Q: What does harmonic transition-state theory on optB88-vdW//rev-vdW-DF2 give for the CHCHCHC(a) → CCHCHC(a) + H(a) step on the C49-TiSi2(021) slab terminated by Si (bulk cell with a < c < b) (remark: the same calculation in rev-vdW-DF2 missed its lab check on barriers)?
A: The log10 k_fwd (s⁻¹) at 200 °C is 6.4, the log10 k_fwd (s⁻¹) at 300 °C is 7.5, the log10 k_fwd (s⁻¹) at 400 °C is 8.4 and the lg(k_rev/s⁻¹) at 300 °C, site-normalised, unit coverages is 6.2.

Q: What does harmonic transition-state theory on RPBE//rev-vdW-DF2 give for the reaction AlHBr2* → AlHBr* + Br* on Mo(110) (remark: the saddle is mainly another motion than the bond's breaking)?
A: The log10 k_fwd (s⁻¹) at 200 °C is 11.5, the log10 k_fwd (s⁻¹) at 300 °C is 11.6, the log10 k_fwd (s⁻¹) at 400 °C is 11.7 and the reactive sticking coefficient at 300 °C (log10) is 0.0.

Q: What does harmonic transition-state theory on r2SCAN+rVV10//rev-vdW-DF2 give for the reaction CHCHCHC* + O* → CCHCHC* + OH* on Ru(0001) (remark: the same calculation in rev-vdW-DF2 missed its lab check on barriers)?
A: The log10 of the forward rate constant in site⁻¹ s⁻¹ at 200 °C and unit coverages is -2.7, the log10 of the forward rate constant in site⁻¹ s⁻¹ at 300 °C and unit coverages is 0.2, the log10 of the forward rate constant in site⁻¹ s⁻¹ at 400 °C and unit coverages is 2.1 and the lg(k_rev/s⁻¹) at 300 °C, site-normalised, unit coverages is 4.4.

Q: What does harmonic transition-state theory on optB88-vdW//rev-vdW-DF2 give for the reaction Rh(hfac)* + O* → Rh* + CF3C(O)2CHC(CF3)O* on Rh(211) (hfac: hexafluoroacetylacetonate) (remark: the same calculation in rev-vdW-DF2 missed its lab check on barriers)?
A: The log10 of the forward rate constant in site⁻¹ s⁻¹ at 200 °C and unit coverages is -4.0, the log10 of the forward rate constant in site⁻¹ s⁻¹ at 300 °C and unit coverages is -1.0, the log10 of the forward rate constant in site⁻¹ s⁻¹ at 400 °C and unit coverages is 1.1 and the lg(k_rev/s⁻¹) at 300 °C, site-normalised, unit coverages is 8.3.